Computed values

| Formula | Space group | Theory | Density [g/cm³] | Cohesive energy [eV/atom] | States at Fermi level [per eV per atom] |
|---|---|---|---|---|---|
| Hf3TlN | Pm-3m, no. 221 | r²SCAN | 14.13 | 5.84 | 0.724 |